* Ba4Ti3O10 [Fmm2, no. 42]: r²SCAN powder SHG coefficient 8.31 pm/V, max. d_SHG (all polarizations parallel) 12.9 pm/V, Miller's rule coefficient Δ 0.131 pm/V
* BaSi (barium monosilicide) [Cmcm, no. 63], free holes: r2SCAN + spin-orbit coupling (remark: The undoped crystal's own electrons and holes change the coefficient by 10 μV/K or more up to 10²⁰ per cm³ at 300 K, up to 10²⁰ at 600 K and up to 10²¹ at 900 K, and the second set's often at heavier doping and lower temperature too. Those values, of which some even have their sign reversed, hang on the overlap, and on giving electrons and holes the same relaxation time. r2SCAN can close a real gap. HSE06 gives these bands no gap) Seebeck coefficient S at room temperature and doping concentration 1e+18 cm⁻³ -3 μV K⁻¹, Seebeck coefficient S at room temperature and doping concentration 1e+19 cm⁻³ -3 μV K⁻¹, Seebeck coefficient S at room temperature and doping concentration 1e+20 cm⁻³ -2 μV K⁻¹, Seebeck coefficient S at room temperature and doping concentration 1e+21 cm⁻³ 13 μV K⁻¹